Compound & System & Functional & Remark & Energy gain per atom on clustering of isolated adatoms (positive if clustering is favourable) [eV] & Energy to remove one atom from the cluster as an isolated adatom [eV] & E/atom above the bulk metal [eV] & E_b = (E_slab + n E_atom − E_cluster/slab)/n [eV] \\
\hline
a 3-atom Ag cluster on bare RuO2(110) & lowest form found, unreacted with the surface & RPBE & the same calculation in r2SCAN+rVV10 missed its lab check; the slab's magnetism may be an artefact & 0.56 & 0.80 & 0.46 & 1.56 \\